Formula & System & Method & Remark & C_Q (e²qQ/h) of ⁶⁷Zn [MHz] & η (EFG) \\
\hline
amorphous InGaZnO4 & Zn atom (bonded to 4 O; 3.63 Å from the defect) at an O vacancy holding one H (charge -1; as H on metal; the missing O was bonded to 1 In, 1 Ga and 1 Zn; nearest metals Ga at 1.4 Å, In at 1.7 Å, Zn at 2.2 Å, Zn at 3.3 Å and In at 3.5 Å) & r2SCAN meta-GGA & such values missed their lab check; a learned potential made the glass; metals trap two of the electrons, and in HSE06 such forms are almost never as stable as charge +1 & -22.4 & 0.36 \\